DFT results

Calculations on a self-trapped hole (STH) in rhombohedral dibismuth tritelluride with r2SCAN+rVV10 (remark: no self-trapped carrier was found) yield a trapping energy of 0.00 eV.
With r²SCAN, we obtain for a self-localized electron in copper magnesium tin selenide (Cu2MgSnSe4) (space group #82) (remark: no self-trapped carrier was found) a trapping energy of 0.00 eV.
With r2SCAN+rVV10, we obtain for a self-trapped hole (STH) in Ga2TeS2 (space group #9) (remark: no self-trapped carrier was found) a trapping energy of 0.00 eV.
With r2SCAN+rVV10, we obtain for a self-localized electron in trirhenium nonaiodide (ReI3) (space group #11) (remark: no self-trapped carrier was found) a trapping energy of 0.00 eV.
With r²SCAN, we obtain for a self-localized electron in Sr2PO3N (space group #62) (remark: no self-trapped carrier was found) a trapping energy of 0.00 eV.
With r²SCAN, we obtain for a self-localized electron in magnesium orthotellurate (Mg3TeO6) (space group #146) a trapping energy of 0.63 eV, a level below conduction band of 2.27 eV, a distortion energy of 1.64 eV and a hopping barrier of 0.61 eV.
With r2SCAN+rVV10, we obtain for a self-localized electron in ordered CdTe0.75S0.25 (space group #31) (remark: no self-trapped carrier was found) a trapping energy of 0.00 eV.
With r2SCAN+rVV10, we obtain for a self-trapped electron in BaSr2As2 (space group P-3m1) (remark: no self-trapped carrier was found) a trapping energy of 0.00 eV.
With r2SCAN+rVV10, we obtain for a self-localized electron in C10H8Cl4O6Pb (space group #15) (remark: the carrier may be free) a trapping energy of 0.92 eV, a level below conduction band of 1.90 eV and a distortion energy of 0.98 eV.
Calculations on a self-trapped hole in wolframite-type ScTaO4 (space group P2/c) with r²SCAN yield a trapping energy of 0.59 eV, a level above valence band of 1.75 eV, a distortion energy of 1.16 eV and a hopping barrier of 0.15 eV.
Calculations on a self-localized electron in RuBiSe (space group #14) with r²SCAN (remark: no self-trapped carrier was found) yield a trapping energy of 0.00 eV.
With r2SCAN+rVV10, we obtain for a self-trapped hole in C8H14ClGaN6S2 (space group P-1) a trapping energy of 0.23 eV, a level above valence band of 0.56 eV, a distortion energy of 0.33 eV and a hopping barrier of 0.23 eV.
Calculations on a self-trapped electron in Cu2ZnSiTe2S2 (space group C2) with r²SCAN (remark: no self-trapped carrier was found) yield a trapping energy of 0.00 eV.
With r²SCAN, we obtain for a self-trapped hole in Mg3ZnO4 (space group Pmmm) a trapping energy of 0.35 eV, a level above valence band of 1.10 eV and a distortion energy of 0.75 eV.
With r²SCAN, we obtain for a self-localized electron in ordered Ba0.5Ca0.5Ga2O4 (space group #44) (remark: no self-trapped carrier was found) a trapping energy of 0.00 eV.
With r²SCAN, we obtain for a self-trapped hole (STH) in BiYO4 (space group #13) a trapping energy of 0.31 eV, a level above valence band of 0.97 eV and a distortion energy of 0.66 eV.
With r²SCAN, we obtain for a self-localized electron in Ta6Sr3Si4O26 (space group #189) (remark: no self-trapped carrier was found) a trapping energy of 0.00 eV.
With r2SCAN+rVV10, we obtain for a self-trapped hole (STH) in C6H6NNaO3S (space group #14) a trapping energy of 0.50 eV, a level above valence band of 1.10 eV, a distortion energy of 0.60 eV and a hopping barrier of 0.50 eV.
With r²SCAN, we obtain for a self-trapped electron in HfV2O7 (space group Pa-3) a trapping energy of 0.27 eV, a level below conduction band of 0.93 eV and a distortion energy of 0.66 eV.
Calculations on a self-localized electron in Zn3TeS2 (space group #9) with r²SCAN (remark: no self-trapped carrier was found) yield a trapping energy of 0.00 eV.
With r²SCAN, we obtain for a self-localized electron in tetragonal lead(II) titanate (space group #99) (remark: no self-trapped carrier was found) a trapping energy of 0.00 eV.
With r²SCAN, we obtain for a self-trapped electron in ilmenite-type CuVO3 (space group R-3) (remark: no self-trapped carrier was found) a trapping energy of 0.00 eV.
With r2SCAN+rVV10, we obtain for a self-trapped hole (STH) in orthorhombic silicon(IV) sulfide (remark: no self-trapped carrier was found) a trapping energy of 0.00 eV.
With r²SCAN, we obtain for a self-trapped electron in Zn3BeS4 (space group I-42m) (remark: no self-trapped carrier was found) a trapping energy of 0.00 eV.